Calculated properties

Formula	System	Theory	Remark	Oxygen-17 quadrupolar coupling C_Q [MHz]
am-InGaZnO$_4$	O atom (bonded to 2 Ga and 2 Zn; 2.77 Å from the defect) at interstitial H (charge +1; as a hydroxyl; nearest metals Ga at 2.5 Å, Zn at 2.6 Å, Zn at 2.7 Å, In at 2.7 Å and Zn at 3.1 Å)	HSE06 on r2SCAN geometries	such values missed their lab check; a learned potential made the glass	-2.22